Computed values

| crystal | system | theory | remark | isotropic ²⁹Si hyperfine coupling a [MHz] | axial ²⁹Si hyperfine coupling b (A∥ = a + 2b) [MHz] |
|---|---|---|---|---|---|
| Si | interstitial arsenic (Asᵢ), charge 0, spin 1/2, about Cs symmetry, nucleus: Si with 4 Si at 2.36 Å, 5.29 Å from the atom with the most spin, mean of 2 alike | DD-PBE0 on HSE06 geometries | the isotropic part lacks core polarization | -15.6 | -0.94 |